We ran DFT-r2SCAN on dilithium metasilicate (Li$_{2}$SiO$_{3}$) in Cmc2$_{1}$, orthorhombic and found that its ⁷Li nuclear quadrupole resonance frequency is 0.092 MHz and its ⁷Li quadrupolar coupling constant is 0.176 MHz.
When RbK4Bi2 in R-3m is calculated with DFT-HSE06, the calculated smallest direct gap is 0.12 eV.
We ran DFT-HSE06 on CaPd$_{2}$I$_{6}$ in C2/m, monoclinic and found that its calculated bandgap energy is 0.92 eV.
When BiSbO$_{3}$ in C2, monoclinic is calculated with r2SCAN+rVV10, the net magnetization is 0.00 Bohr magnetons per atom.
We ran derived from r2SCAN and from Eliashberg theory (on PBEsol's linear response) on Ti$_{2}$TaN in R$\bar{3}$m, rhombohedral and found that its thermodynamic critical field μ₀H_c(T = 0 K) is 14 mT.
When LiGaGeS$_{4}$ in I$\bar{4}$, tetragonal is calculated with r2SCAN+rVV10, the net magnetization is 0.00 Bohr magnetons per atom.
When NaAlSe$_{2}$ in I$\bar{4}$2d, tetragonal is calculated with r2SCAN, of the electrons alone, at long wavelengths, the RI is 2.075 and the birefringence δ is 0.003.
We ran isotropic Eliashberg theory in PBEsol on LiMg$_{2}$Zr in P4/mmm, tetragonal and found that its isotropic Eliashberg T$_{c}$ is 2.5 K.
We ran DFT-HSE06 on Ca$_{3}$Zr$_{2}$TiO$_{9}$ in P3c1, trigonal and found that its calculated bandgap energy is 5.17 eV.
When InSbSe in P$\bar{3}$m1, trigonal is calculated with r2SCAN+rVV10, the net magnetization is 0.00 Bohr magnetons per atom.
We ran DFT-PBEsol on Mg$_{2}$ScNbO$_{6}$ in R3, rhombohedral and found that its average volume per atom is 10.9 A^3/atom.
When BaZrTeS2 in P4/nmm is calculated with r2SCAN+rVV10, the calculated smallest direct gap is 0.66 eV.
We ran DFT-r2SCAN on LuZnSi in P$\bar{6}$m2, hexagonal and found that its calculated bandgap energy is 0.00 eV.
When Li3VS4 in Pmn21 is calculated with DFT-r2SCAN, the average volume per atom is 20.7 A^3/atom.
When zircon erbium vanadate is calculated with DFT-r2SCAN, the ε$_{∞}$ is 4.01, the min. optical phonon freq. is 95 cm^-1, the maximum phonon frequency ω$_{max}$ at Γ (with NAC) is 974 cm^-1 and the negative-permittivity bandwidth in the 770–1250 cm⁻¹ range is 117 cm^-1.
We ran r2SCAN+rVV10 on Cs$_{3}$PdF$_{5}$ in Pnma, orthorhombic and found that its net magnetization is 0.00 Bohr magnetons per atom.